Formula, Case, Functional, Remark, Hf-177 isotropic HFCC [MHz], ¹⁷⁷Hf anisotropic hyperfine parameter b (A∥ = a + 2b) [MHz]
monoclinic HfO₂, "Ti_Hf center, charge -1, spin 1/2, about C1 symmetry, nucleus: Hf with 7 O at 2.05 to 2.26 Å, 3.4 Å from the atom with the most spin", DD-PBE0 on HSE06 geometries, hardly checked against measurements for such a metal; the isotropic part lacks core polarization, 7.96, 0.19